At the r2SCAN+rVV10 level, the reaction MoO2Cl2 → MoO2Cl* + Cl* (dissociative adsorption) on bare GaAs(110) facet (1.35 nm² simulation cell) shows a transition-state interatomic distance of the Mo–As bond made in the reaction of 2.53 angstrom, a transition-state interatomic distance of the Cl–Ga bond made in the reaction of 2.38 angstrom, a TS bond length of the Mo–Cl bond that is cleaved of 2.98 angstrom and a lower limit of the transition-state imaginary frequency of 68 cm^-1.